Calculated properties

Crystal	Symmetry	Theory	Highest magnetic moment on any atom [Bohr magnetons]	Spontaneous magnetization [T]	Magnitude of the spin polarization at the Fermi level [%]	E(lowest non-FM order) − E(FM) [meV per magnetic atom]
Hf2Ti2Cu3	P6/mmm	DFT-r2SCAN	0.46	0.00	0.0	-23
Pa4Ge3	I-43d	DFT-r2SCAN	0.68	0.27	45	12.9